Task: estimate the optB88-vdW//rev-vdW-DF2 result for the reaction Ni(tmeda)(C2H5)Cl* → Ni(tmeda)(C2H4)Cl* + H* on Al-terminated NiAl(100) (tmeda: tetramethylethylenediamine) (remark: this method puts whole depositions too far uphill; a bond is so stretched that an adsorbate may be little more than its pieces; a pose with a barely broken bond is lower).
Answer: reaction energy (each species adsorbed separately) -1.11 eV

Task: estimate the r2SCAN+rVV10//rev-vdW-DF2 result for the reaction CHC* → C2* + H* on Rh(100) (remark: not checked against measurements).
Answer: reaction energy (each species adsorbed separately) 0.73 eV

Task: estimate the r2SCAN+rVV10//rev-vdW-DF2 result for the dissociation of adsorbed HCOOH into adsorbed CHOH and O on N(CH3)2-precovered Mo(110) (4.5 N(CH3)2 per nm²) (supercell area of 1.12 nm²) (remark: not checked against measurements; the layer rearranges into a higher form than its reference, and a lower one may exist).
Answer: reaction energy (each species adsorbed separately) -1.61 eV

Q: What does r2SCAN on r2SCAN+rVV10 geometries give for the reaction As-Se + NH3 → As-NH2 + H-Se of one molecule with one As-Se bond in amorphous As2Se3 (at one 2.5 Å bond picked as typical, with the attacked As bonded to 3 Se, and the leaving Se to 2 As at an angle of 88° to the bond) (remark: the same calculation in r2SCAN+rVV10 missed its lab check on reaction energies; a learned potential made the glass; the attacked bond doesn't fully break)?
A: The reaction energy (from the free gas and the empty glass, negative if favourable) is 1.28 eV.

Q: What does rev-vdW-DF2 give for the reaction Ru(dmbd)(CO)3* → Ru(CH3C(CH)C(CH2)CH3)(CO)3* + H* on Al/Ru-terminated RuAl(110) (dmbd: 2,3-dimethylbutadiene) (remark: this method puts whole depositions too far uphill)?
A: The reaction energy (each species adsorbed separately) is -1.05 eV.

Q: What does RPBE//r2SCAN+rVV10 give for the etch step COF2(g) → COF (on 1 Mg and 1 O) + F (on 2 Mg), with the surface's Mg-O parted (COF2 breaking its C-F bond) on (100) face of MgO with no preadsorbed species (cell area 1.41 nm²) (remark: not checked against measurements; the product is barely a minimum)?
A: The reaction energy (from the separated reactants to the product) is -0.21 eV.

Q: What does RPBE//rev-vdW-DF2 give for the reaction Ti(CH3)(NH2)Cp2* → Ti(CH3)Cp2* + NH2* on N/Ti-terminated TiN(100) (remark: this method puts whole depositions too far uphill)?
A: The reaction energy (each species adsorbed separately) is 0.94 eV.

Task: estimate the r2SCAN+rVV10//rev-vdW-DF2 result for the reaction AlH(iPr-amd)* → AlH* + iPr-amd* on Al-terminated Ni2Al3(10-11) (iPr-amd: N,N'-diisopropylacetamidinate) (remark: this method puts whole depositions too far uphill).
Answer: reaction energy (each species adsorbed separately) -0.12 eV

Q: What does rev-vdW-DF2 give for *CNH → *CN + *H over Pt(111) (remark: not checked against measurements)?
A: The reaction energy (each species adsorbed separately) is 0.56 eV.

Q: What does r2SCAN+rVV10 give for the reaction O-AlEt2* + O3 → O-AlEt(OOOEt)* (oxidant's insertion; following O-H* + AlEt3 → O-AlEt2* + C2H6; the grafted Al is bonded to one O and one OH of the surface) on hydroxylated α-Al2O3 substrate, (0001) face, bridging OH site density 15.3 nm⁻² (1.37 nm² supercell) (remark: not checked against measurements)?
A: The reaction energy (from the separated reactants to the product) is -4.06 eV.

Task: estimate the rev-vdW-DF2//r2SCAN+rVV10 result for the reaction Si2H6(g) → SiH3* + SiH3* (dissociative adsorption; SiH3 goes to the In atom and SiH3 to the As atom) at a threefold atom at the trench's edge and the dimer atom that it bears (bare In and bare As) on clean InAs(001)(2×4)-β2 (2.96 nm² supercell) (remark: not checked against measurements; the path's product lies well above the lowest).
Answer: reaction energy (from the separated reactants to the product) 0.21 eV

Q: What does rev-vdW-DF2 give for *CCCH2CH2C(O)O → *CCCH2CH2CO + *O over Ir(100) (remark: not checked against measurements)?
A: The reaction energy (each species adsorbed separately) is -0.26 eV.

Task: estimate the r2SCAN+rVV10 result for the reaction O-H* + O-ZnEt* → (O)2Zn* + C2H6 (later ligand exchange; following O-H* + ZnEt2 → O-ZnEt* + C2H6; the grafted Zn is bonded to one O and one OH of the surface) on hydroxylated rutile SnO2(110) with terminal OH at 4.7 nm⁻² and bridging OH at 4.7 nm⁻² (1.29 nm² supercell) (remark: not checked against measurements; sensitive to the slab's thickness).
Answer: reaction energy (to the separated products) 0.48 eV, reaction energy (to the adsorbed products, before desorption) -0.03 eV and desorption energy of the gaseous product 0.51 eV

Task: estimate the RPBE//r2SCAN+rVV10 result for the etch step *YBr + HBr(g) → *YBr-Br + H (on 1 O) (HBr splitting its H-Br bond; once the site has reacted with 1 HBr) on clean (111) face of Y2O3 in the bixbyite structure (cell area 1.94 nm²) (remark: not checked against measurements).
Answer: reaction energy (from the separated reactants to the product) -1.01 eV

Q: What does RPBE//r2SCAN+rVV10 give for the etch step (*Si)2(*SiH)Si• + F2(g) → (*Si)2(*SiH)SiF + F(g) (the dangling bond taking F from F2) on Si(100)-(2×1):H with one H per dimer atom (cell area 1.18 nm²) (remark: not checked against measurements; other bonds change too)?
A: The reaction energy (from the separated reactants to the separated products) is -3.66 eV, the reaction energy (from the separated reactants to the adsorbed products, before desorption) is -7.23 eV and the desorption energy of the gaseous product is 3.58 eV.

Q: What does HSE06-D3(BJ)//r2SCAN+rVV10 give for the reaction OH* + N2H4 → NHNH2* + H2O (surface group's replacement) on hydroxylated wurtzite ZnO(0001), with 5.6 bridging OH per nm² (1.08 nm² cell) (remark: not checked against measurements; the polar slab has an unscreened field)?
A: The reaction energy (from the separated reactants to the separated products, at the best site found) is -0.46 eV.

Task: estimate the optB88-vdW//rev-vdW-DF2 result for the reaction Cu(iPr-amd)* → Cu(CH3CH(CH3)NC(CH3)NC(CH3)CH3)* + H* on Al/Cu-terminated θ-CuAl2(101) (iPr-amd: N,N'-diisopropylacetamidinate) (remark: this method puts whole depositions too far uphill).
Answer: reaction energy (each species adsorbed separately) 0.46 eV

Task: estimate the RPBE//rev-vdW-DF2 result for the reaction SiH3Cl* → SiH3* + Cl* on Si-terminated Mo3Si(110) precovered with 8.9 Cl per nm² (supercell area of 1.35 nm²) (remark: not checked against measurements; the layer rearranges into a higher form than its reference, and a lower one may exist).
Answer: reaction energy (each species adsorbed separately) 3.11 eV

Q: What does r2SCAN+rVV10 give for the reaction Ta-N + H2 → Ta-H + H-N of one molecule with one Ta-N bond in vitreous Ta3N5 (a single typical 2.18 Å bond between the attacked Ta (bound to 6 N) and the leaving N (bound to 3 Ta, angles to the bond 92° and 95°)) (remark: this method missed its lab check on reaction energies; a learned potential made the glass; other bonds change too; the search is unsure in glasses with a metal; the attacked bond doesn't fully break)?
A: The reaction energy (from the free gas and the empty glass, negative if favourable) is 0.57 eV.

Task: estimate the rev-vdW-DF2 result for the reaction MoCl4* + SiCl3* → MoCl3* + SiCl4* on Mo/Si-terminated tetragonal MoSi2(110) (remark: this method puts whole depositions too far uphill).
Answer: reaction energy (each species adsorbed separately) 0.85 eV

Q: What does r2SCAN+rVV10//rev-vdW-DF2 give for H elimination from adsorbed Zr(CH3)2 to adsorbed Zr(CH2)(CH3) on Si-terminated ZrSi2(021) (lattice axes c < a < b) (remark: this method puts whole depositions too far uphill)?
A: The reaction energy (each species adsorbed separately) is -0.84 eV.

Q: What does optB88-vdW//rev-vdW-DF2 give for the SiH3Cl* → SiH2Cl* + H* step on Si-terminated CoSi2(111) at an N,N'-diisopropylacetamidinate (iPr-amd) precoverage of 1.3 nm⁻² (1.49 nm² cell, iPr-amd: N,N'-diisopropylacetamidinate) (remark: not checked against measurements)?
A: The reaction energy (each species adsorbed separately) is -0.74 eV.

Q: What does r2SCAN+rVV10 give for the reaction O-H* + NbCl5 → O-NbCl4* + HCl (first ligand exchange) on hydroxylated monoclinic HfO2(-111), with 2.3 terminal OH and 2.3 bridging OH per nm² (1.31 nm² cell) (remark: not checked against measurements)?
A: The reaction energy (from the separated reactants to the separated products, at the best site found) is -2.15 eV.

Task: estimate the r2SCAN+rVV10 result for the reaction Si-N + HBr → Si-Br + H-N of one molecule with one Si-N bond in amorphous SiBCN with 8% H (modelled as Si28B24N54C8H10) (mean over 3 typical bonds) (remark: this method missed its lab check on reaction energies; the glass is a bond-switching model; this glass's gap and easiest reactions may be those of defects; many such bonds gave no path; at some sites the attacked bond doesn't fully break).
Answer: reaction energy (from the free gas and the empty glass, negative if favourable) 3.67 eV